| crystal | space group | system | functional | binding energy Eb (isolated defects minus complex) for C_Si⁰ + Mg_Si⁺ ⇌ (C_Si–Mg_Si)⁺ [eV] | binding energy Eb (isolated defects minus complex) for C_Si⁰ + Mg_Si⁰ ⇌ (C_Si–Mg_Si)⁰ [eV] | binding energy Eb (isolated defects minus complex) for C_Si⁰ + Mg_Si⁻ ⇌ (C_Si–Mg_Si)⁻ [eV] | binding energy Eb (isolated defects minus complex) for C_Si⁰ + Mg_Si²⁻ ⇌ (C_Si–Mg_Si)²⁻ [eV] |
|---|---|---|---|---|---|---|---|
| 4H-SiC | P63mc | C on Si's site next to Mg on Si's site | HSE | 0.46 | 0.46 | 0.45 | 0.07 |